Computed values

Formula & Theory & Hopping barrier [eV] \\
\hline
hole in MgO under strains of +1.3% and +1.3% & VASP (tuned hybrid, single points) & 0.189 \\